Simulation summary

H-covered Si(111), reaction Si3H8(g) + H* → Si2H5* + SiH4(g) (exchange with a surface group; the molecule's Si atom gives one of its own H atoms to the leaving group, and takes the surface's) at a surface Si atom, 1.15 nm² cell | transition-state theory on RPBE//r2SCAN+rVV10 (remark: not checked against measurements) | log10 of the reaction rate per free site (s⁻¹) from the gas phase at 1 Torr and 400 °C -14.4 | log10 of the reaction rate per free site (s⁻¹) from the gas phase at 1 Torr and 600 °C -10.7 | log10 of the reaction rate per free site (s⁻¹) from the gas phase at 1 Torr and 800 °C -8.3 | log10 of the reaction rate per free site (s⁻¹) from the gas phase at 1 Torr and 1000 °C -6.7
H-covered Si0.5Ge0.5(100) surface (2×1, 1 H on each dimer atom), etch step (*Ge)2(*SiH)Ge• + C2F6(g) → (*Ge)2(*SiH)GeF + CF3(CF2)(g) (the dangling bond taking F from C2F6), 1.22 nm² cell | transition-state theory on rev-vdW-DF2//r2SCAN+rVV10 (remark: r2SCAN+rVV10 missed its lab check on barriers; one random arrangement of the alloy; semilocal DFT tends to lower or remove radicals' barriers) | log10 of the reaction rate per free site in s⁻¹ from the gas phase at 1 Torr and 25 °C -12.5 | log10 of the reaction rate per free site in s⁻¹ from the gas phase at 1 Torr and 250 °C -6.0 | log10 of the reaction rate per free site in s⁻¹ from the gas phase at 1 Torr and 600 °C -2.3 | decadic logarithm of the barrier-crossing rate constant in s⁻¹ from the adsorbed state at 25 °C -4.5 | decadic logarithm of the barrier-crossing rate constant in s⁻¹ from the adsorbed state at 250 °C 3.1
Ge(111), with one Br on each top Ge atom, etch step (*Ge)3GeBr + HF(g) → (*Ge)3GeF + HBr(g) (HF replacing Br), 1.25 nm² cell | transition-state theory on HSE06-D3(BJ)//r2SCAN+rVV10 (remark: r2SCAN+rVV10 missed its lab check on barriers; a higher saddle may lie on the way) | log10 of the reaction rate per free site (s⁻¹) from the gas at 1 Torr and 25 °C -21.1 | log10 of the reaction rate per free site (s⁻¹) from the gas at 1 Torr and 250 °C -10.9 | log10 of the reaction rate per free site (s⁻¹) from the gas at 1 Torr and 600 °C -5.3 | common logarithm of the elementary-step rate constant in s⁻¹ at 25 °C, referenced to the adsorbed state -15.1 | common logarithm of the elementary-step rate constant in s⁻¹ at 250 °C, referenced to the adsorbed state -3.9
α-Al2O3 (1-102) surface without adsorbates, etch step CH3Cl(g) → CH3 (on 1 O) + Cl (on 1 Al) (CH3Cl breaking its C-Cl bond), 1.22 nm² cell | transition-state theory on HSE06-D3(BJ)//r2SCAN+rVV10 (remark: not checked against measurements) | log10 of the reaction rate per free site in s⁻¹ from the gas phase at 1 Torr and 250 °C -7.7 | log10 of the reaction rate per free site in s⁻¹ from the gas phase at 1 Torr and 600 °C -3.7 | decadic logarithm of the barrier-crossing rate constant in s⁻¹ from the adsorbed state at 25 °C -17.0 | decadic logarithm of the barrier-crossing rate constant in s⁻¹ from the adsorbed state at 250 °C -4.3 | decadic logarithm of the barrier-crossing rate constant in s⁻¹ from the adsorbed state at 600 °C 2.4